ωB97M-V//r2SCAN+rVV10 run on amorphous SiO2 with 4.1 OH per nm², pentakis(dimethylamido)tantalum adsorbed on a full inhibitor layer of (dimethylamino)trimethylsilane (bound by SiMe3(NMe2) + H* → SiC3H9* + C2H7N; 2.8 per nm²), less one molecule per cell,, 1.45 nm² cell (remark: not checked against measurements; one patch of a glass that a learned potential made; the slab has a lower form) finished: E_ads of the molecule (negative = bound) = -0.82 eV
rev-vdW-DF2//r2SCAN+rVV10 run on amorphous Al2O3 with 7.2 OH/nm², Mo(CO)6 adsorbed on a full inhibitor layer of acetylacetone (enol) (bound by Hacac + OH* → C5H7O2* + H2O; 3.6 per nm²), 1.11 nm² surface unit cell (remark: not checked against measurements; one patch of a glass that a learned potential made; the slab has a lower form) finished: E_ads of the molecule (negative = bound) = -0.36 eV